First-principles data

| compound | space group | system | method | remark | result | experimental value |
|---|---|---|---|---|---|---|
| SnSb | Pmna | -3% biaxial strain in the (001) plane | GGA-PBEsol | - | mean in-plane stress, positive in tension -2.752 GPa | - |
| trigonal CaNi2P2O8 | P-3 | - | r²SCAN | - | largest spin moment on one atom 1.710 μB | - |
| triclinic AgGeF6 | P-1 | - | r²SCAN | doubtful: it includes the strain energy of another functional's geometry | energy of formation -2.09 eV/atom | - |
| tetragonal HfZrGe2O8 | I-4 | +2% (001) biaxial strain | GGA-PBE | - | strain normal to the (001) plane -1.621 % | - |
| rhombohedral LaFeO3 | - | under 4 GPa pressure | GGA-PBE | - | net moment 0.00 μB/atom | LaFeO3 (orthorhombic perovskite, Pnma) at ambient pressure: saturation moment per atom = 0.0088 μB (single crystal, in a saturating field, weak ferromagnetic moment of canted antiferromagnet, bulk) |
| hexagonal lanthanum praseodymium chloride LaPrCl6 | P-6 | ε_biax = +2.4% in the (0001) plane, all other strains zero | HSE | - | net moment 0.25 μB/atom | - |
| Sn2GeSiO8 | P1 | - | r²SCAN | - | energy of formation -2.02 eV/atom | - |
| trigonal SnPtS2Se2 | P-3m1 | - | SCAN | doubtful: it includes the strain energy of another functional's geometry | energy of formation -0.47 eV/atom | - |